compound  space group  system  method  remark  result
bare TiN(100) against amorphous SiO2 terminated by 4.1 OH per nm²  -  initial uptake of bis(cyclopentadienyl)ruthenium after the inhibitor butanethiol (100 Pa; a full layer wherever it stays), precursor partial pressure 10 Pa  transition-state theory on r²SCAN+rVV10 (no better than guessing on published processes)  this method missed its lab check on sticking probabilities; first steps on ideal surfaces, not a film's selectivity; one patch of a glass that a learned potential made; the slab has a lower form; this approach missed its lab check on selectivity; uptake on TiN(100) is rough  log₁₀ of the uptake selectivity ratio, TiN(100) over SiO2, at 150 °C -50.6; log₁₀ of the uptake selectivity ratio, TiN(100) over SiO2, at 250 °C -41.7; log₁₀ of the uptake selectivity ratio, TiN(100) over SiO2, at 350 °C -35.6
amorphous InGaZnO_x (In/Ga/Zn molar ratio 1/1/4)  -  O atom (bonded to 1 In, 1 Ga and 1 Zn; 3.98 Å from the defect) at an O vacancy (charge 0; the missing O was bonded to 2 In and 2 Zn; nearest metals In at 1.8 Å, In at 2.2 Å, Zn at 2.4 Å, Zn at 3.0 Å and Zn at 3.4 Å)  DFT (r2SCAN)  not checked against measurements; a learned potential made the glass; it may ionize in a larger cell; with the core hole its sign may differ  O 1s XPS binding energy shift (initial-state approximation) referenced to the mean of all O sites in the defect-free film -0.23 eV; initial-state O 1s core-level binding energy shift relative to the same atom in the defect-free structure 0.01 eV
C adatom overlayer on Co/Si-terminated CoSi2(110)  -  supercell area of 1.21 nm²  RPBE//rev-vdW-DF2  not checked against measurements  adsorbate formation energy averaged over the layer, 0.8 nm⁻², with chemical potentials set by CH4(g) and H2(g) 2.46 eV; adsorbate formation energy averaged over the layer, 2.5 nm⁻², with chemical potentials set by CH4(g) and H2(g) 2.59 eV
rutile modification of TiO2  -  (110) film strained 50% of the way to the lattice of MoO2, space group Imma, the ideal rutile cell's axes a ≤ b  DFT (LDA)  the same calculation in PBEsol on the r2SCAN+rVV10 structure missed its lab check  electronic contribution to the permittivity along a 6.94; ε∞ (E ∥ b) 6.94; ε^∞_cc 8.65
2H-MoS2  -  complex of nitrogen replacing sulfur and a hydrogen interstitial defect, 2H phase, experimental lattice constants, charge state 0, C_3v symmetry  DFT (r2SCAN)  -  length of the defect's N-H bond 1.018 Å; total spin moment m_spin 0 μB
clean RuAl(110) surface  -  F atom (in F3Si; bonded to Si, and to Ru of the surface) of reacted SiF4 (split into F3Si (on Ru) and F (on Al and Ru)), θ = 1.00 nm⁻²  r²SCAN+rVV10  other products may be lower  bond distance R(F–Si) 1.66 Å; adsorbate–substrate bond distance d(F–Ru) 2.39 Å; vertical distance above the highest heavy atom of the adsorbate-free surface 2.4 Å
alpha-Ga2O3  No. 167  hydrogen replacing oxygen, q = +1  hybrid DFT (HSE06)  -  d_H–Ga (2 nearest Ga) 1.87 Å; radial force constant kr between H and each of its 2 nearest Ga neighbours -0.2 eV/Å²; H–Ga distance (3rd to 4th nearest Ga atoms) 2.40 Å; spring constant for stretching between hydrogen and the 3rd to 4th closest gallium atoms -0.9 eV/Å²
Al0.67Sc0.33N in the NaCl (B1) structure containing 8.33% magnesium and 8.33% titanium on the metal sites  -  stress-free, Al24Sc16Ti4Mg4N48 SQS supercell, one configuration  r²SCAN+rVV10  -  effective coordination number of Ti 5.8; mean bond length at Ti sites 2.077 Å; effective coordination number of N 5.7; mean bond length at N sites 2.110 Å